DFT results

When the gas-phase dissociative ionization e⁻ + OMCTS → C8H23O4Si4⁺ (SMILES [CH2][Si]1(C)O[Si](C)(C)O[Si](C)(C)O[Si](C)(C)O1) (rearranged) + H + 2 e⁻ (parent molecule: octamethylcyclotetrasiloxane) is calculated with PBE0-D3(BJ)//ωB97X-D3(BJ) (remark: not checked against measurements), the thermochemical threshold E<sub>th</sub>(0 K) is 9.40 eV.
We ran ωB97X-D3(BJ) on the homogeneous gas reaction in which TiBr<sub>4</sub> and Zn(C<sub>2</sub>H<sub>5</sub>)<sub>2</sub> swap ligands to yield Ti(C<sub>2</sub>H<sub>5</sub>)Br<sub>3</sub> and Zn(C<sub>2</sub>H<sub>5</sub>)Br and found that its transition-state entropy at 298 K and 1 bar (relative to the separated reactants, singlet path) is -185.4 J/(mol K) and its zero-point contribution to the transition-state enthalpy (relative to the separated reactants, singlet path) is 2.5 kJ/mol.